Computed values

We ran DD-RSH-CAM on B incorporated on the O sublattice (B_O) in α-aluminium oxide (space group R-3c) and found that its distance from the B atom to its nearest neighbour, O (charge +5) is 1.26 Å, its distance from the B atom to its nearest neighbour, O (charge +4) is 1.33 Å and its displacement of the B atom from the lattice site (charge +4) is 1.63 Å.